formula  symmetry  case  method  remark  result  experimental value
Cd2Zn3S4Se  R3m  (11-20) surface, 7.9 Å film  DFT-r2SCAN  -  theoretical bandgap 2.4 eV  -
Lu2AlGaB8  Amm2  neutral B vacancy (site 1 of 5), 24-atom cell, from the pure elements  DFT-PBEsol  -  E_f 2.3 eV  -
AuCu3-type YSn3(1 1 1) slab  No. 221  5.4 Å film  DFT-r2SCAN  doubtful  average DOS within approximately ±0.2 eV of the Fermi level 0.595 states/eV per atom  -
CaFeSi2O6  C2/c  -  HSEsol  doubtful  theoretical largest eigenvalue gap in the neighborhood of the Fermi level 3.281 eV  -
CuAl5  No. 65  neutral Al vacancy defect (v(Al)) (site 3 of 3), 36-atom cell, Al-rich  SevenNet-0 (machine-learned potential)  -  E_f 0.3 eV  -
hexagonal MoSi2(11-20) slab  -  6.1 Å film  r2SCAN+D3(BJ)  -  surface energy 2.7 J m⁻²  -
ScTaO4(0 1 0) slab  No. 2  15.3 Å film  revTPSS  -  electron affinity χ 1.0 eV  -
W3Ge2Si4(0 0 1) slab  No. 12  9.0 Å film  MACE-MPA-0 (machine-learned potential)  -  surface energy 2.6 J m⁻²  -
RuAl  -  (110) film, about 11 Å thick  r2SCAN+SOC  -  vacuum work function 4.8 eV  -
Pb2ZrTiO6  No. 107  -  DFT-r2SCAN  doubtful: the cell and its end members may not have kept one structure  energy relative to the composition-weighted average of PbTiO3 and PbZrO3 in their P4mm forms 7.323 meV per atom  -
BaZrO3  No. 65  O-site N (N(O)) (site 2 of 2), under +0.8% of biaxial strain in the (110) plane, 16.7% N  TASK  -  net spin magnetic moment per cell 1 μ_B; maximum spin magnetic moment on a single atom 0.329 μ_B  -
PdNiSi2(1 0 0) slab  No. 31  5.1 Å film  DFT-PBEsol  -  vacuum work function 4.6 eV  -
MoSeTe  No. 164  -  HSE06@PBE  -  theoretical bandgap 0.9 eV  -
YScSi2O7  C2  Ga substituting for Si, 1 in 6  DFT-PBEsol  -  net spin magnetic moment per cell 0.997 μ_B; maximum spin magnetic moment on a single atom 0.300 μ_B  -
YAgO2  No. 194  Ag-site Mg (Mg(Ag)), under +1.2% of biaxial strain in the (0001) plane (on the ordered crystal's own axes), 1 in 8  DFT-PBE  -  substitutional energy -1.3 eV  -
Ta(1 1 0) slab  No. 229  9.3 Å film  MS2  -  vacuum work function 4.9 eV  work function 4.76 eV (bcc, (110) face, mean of published values)
WFe2Al(1 1 0) slab  No. 225  6.2 Å film  vdW-DF  not the ground state  average DOS within approximately ±0.2 eV of the Fermi level 0.896 states/eV per atom; spin polarisation near the Fermi level -5.75 %; maximum spin magnetic moment on a single atom 0.189 μ_B  -
ThCr2Si2-type BaRh2As2  No. 139  -  PET-OMAD-S (machine-learned potential)  -  V/N 21 Å3/atom  -
perovskite KMgF3  -  Mg-site Bi (Bi(Mg)), 12.5% Bi  DFT-PBEsol  -  net spin magnetic moment per cell 1 μ_B  -
Pb4Se3S  -  sheet  DFT-PBEsol  -  theoretical bandgap 1.2 eV  -
AlGa3As3Sb  No. 25  -  DFT-r2SCAN  doubtful  hole eff. mass (directional harmonic avg.) 0.275 m_e  -
Ba2AgO6I  Fm-3m  Cl substituting for I, 1 in 4  DFT-PBEsol  -  substitutional energy 5.4 eV  -
Ti2SiGe  No. 6  neutral Ti vacancy defect (v(Ti)) (site 6 of 8), 32-atom cell  DFT-r2SCAN  -  average DOS within approximately ±0.4 eV of the Fermi level 0.539 states/eV per atom  -
GaTe  -  sheet  HSEsol  -  VBM depth below vacuum 5.7 eV  -